compound & symmetry & method & remark & net magnetization [Bohr magnetons per atom] \\
\hline
BaThTe₄ & C2/m & r²SCAN+rVV10 & - & 0.00 \\
HfNi₄Au & F4̄3m & r²SCAN & the magnetic order is undecided & 0.00 \\